Simulation summary

Q: What does r²SCAN give for a strontium–nitrogen defect pair (Sr_La–N_O) in rhombohedral lanthanum aluminate (No. 167) (charge +2, atom: Sr with 11 O at 2.54 to 3.04 Å, 1 N at 2.64 Å and 2 Al at 3.16 to 3.21 Å, part of the defect)?
A: The QTAIM atomic charge of Sr in the ground state is 1.62 e.

Q: What does r²SCAN give for an extra Sr atom in amorphous Ta2O5 (charge +2, mean over cells' lowest sites) (remark: a learned potential made the glass)?
A: The Bader charge of Sr is 1.69 e and the total spin moment of the cell is 0.0 μ_B.